Simulation summary

r2SCAN with a full core hole predicts that the mean spectrum of 8 random O atoms in low-density a-InGaZnO₄ (ρ = 4.75 g/cm³) (quenched sample no. 4, free of defects, convolved with a 1 eV broadening function, energies calibrated on the observed peak of ZnO) (remark: not checked against measurements; a learned potential made the glass) has a peak cross-section of the O K-edge absorption (the only peak) of 0.96 Mb.